{"compound": "Sc2RhIn", "space_group": "Fm-3m", "system": "spin-orbit: if heavy", "method": "linear response in r2SCAN", "r2SCAN e-ph coupling parameter λ (incl. SOC correction, if any)": 0.84}
{"compound": "Y3MgO (yttrium magnesium oxide)", "space_group": "Pm-3m, #221", "method": "linear response in r2SCAN", "r2SCAN e-ph coupling parameter λ (incl. SOC correction, if any)": 0.23}
{"compound": "Dy3CS2", "space_group": "Immm", "method": "linear response in r2SCAN", "r2SCAN e-ph coupling parameter λ (incl. SOC correction, if any)": 0.40}
{"compound": "MoZn3 intermetallic", "space_group": "I4/mmm, #139", "system": "spin-orbit: if heavy", "method": "linear response in r2SCAN", "r2SCAN e-ph coupling parameter λ (incl. SOC correction, if any)": 0.44}
{"compound": "Pd7InAs2 (palladium indium arsenide)", "space_group": "I4/mmm, #139", "method": "linear response in r2SCAN", "r2SCAN e-ph coupling parameter λ (incl. SOC correction, if any)": 0.35}
{"compound": "Nb7Rh intermetallic", "space_group": "R-3m, #166", "method": "linear response in r2SCAN", "r2SCAN e-ph coupling parameter λ (incl. SOC correction, if any)": 0.47}
{"compound": "Zr3Ru4In intermetallic", "space_group": "R-3m, #166", "method": "linear response in r2SCAN", "r2SCAN e-ph coupling parameter λ (incl. SOC correction, if any)": 0.24}
{"compound": "V8Mo4Cr intermetallic", "space_group": "C2/m, #12", "method": "linear response in r2SCAN", "r2SCAN e-ph coupling parameter λ (incl. SOC correction, if any)": 0.65}
{"compound": "MoNiB2", "space_group": "Pnma", "system": "spin-orbit: if heavy", "method": "linear response in r2SCAN", "r2SCAN e-ph coupling parameter λ (incl. SOC correction, if any)": 0.28}
{"compound": "La2Zn17 intermetallic", "space_group": "R-3m, #166", "method": "linear response in r2SCAN", "r2SCAN e-ph coupling parameter λ (incl. SOC correction, if any)": 0.27}
{"compound": "Ni2In3 intermetallic", "space_group": "P-3m1, #164", "method": "linear response in r2SCAN", "r2SCAN e-ph coupling parameter λ (incl. SOC correction, if any)": 0.16}
{"compound": "silver subfluoride (Ag2F)", "space_group": "P-3m1, #164", "method": "linear response in r2SCAN", "r2SCAN e-ph coupling parameter λ (incl. SOC correction, if any)": 0.30}
{"compound": "Na7Cd intermetallic", "space_group": "Fm-3m, #225", "method": "linear response in r2SCAN", "r2SCAN e-ph coupling parameter λ (incl. SOC correction, if any)": 0.47}
{"compound": "Y4NiS3 (yttrium nickel sulfide)", "space_group": "R-3m, #166", "system": "spin-orbit: if heavy", "method": "linear response in r2SCAN", "r2SCAN e-ph coupling parameter λ (incl. SOC correction, if any)": 0.75}
{"compound": "hcp Ru", "method": "linear response in r2SCAN", "r2SCAN e-ph coupling parameter λ (incl. SOC correction, if any)": 0.47}
{"compound": "fluorite-type NiSi2", "method": "linear response in r2SCAN", "r2SCAN e-ph coupling parameter λ (incl. SOC correction, if any)": 0.27}
{"compound": "GeLa4S3", "space_group": "I4/mmm, #139", "method": "linear response in r2SCAN", "r2SCAN e-ph coupling parameter λ (incl. SOC correction, if any)": 0.27}
{"compound": "Cu7Ag intermetallic", "space_group": "Fm-3m, #225", "method": "linear response in r2SCAN", "r2SCAN e-ph coupling parameter λ (incl. SOC correction, if any)": 0.14}
{"compound": "Li5Ag", "space_group": "C2/m", "method": "linear response in r2SCAN", "r2SCAN e-ph coupling parameter λ (incl. SOC correction, if any)": 0.44}
{"compound": "Pd4Se", "space_group": "P-421c", "method": "linear response in r2SCAN", "r2SCAN e-ph coupling parameter λ (incl. SOC correction, if any)": 0.30}
{"compound": "As3Ge3Ti10", "space_group": "P-62m, #189", "method": "linear response in r2SCAN", "r2SCAN e-ph coupling parameter λ (incl. SOC correction, if any)": 0.38}
{"compound": "Sc5NbRu6 intermetallic", "space_group": "Immm, #71", "method": "linear response in r2SCAN", "r2SCAN e-ph coupling parameter λ (incl. SOC correction, if any)": 0.25}
{"compound": "SrPd intermetallic", "space_group": "Cmcm, #63", "method": "linear response in r2SCAN", "r2SCAN e-ph coupling parameter λ (incl. SOC correction, if any)": 0.11}
{"compound": "BaNi2P2 (barium nickel phosphide)", "space_group": "I4/mmm, #139", "method": "linear response in r2SCAN", "r2SCAN e-ph coupling parameter λ (incl. SOC correction, if any)": 0.65}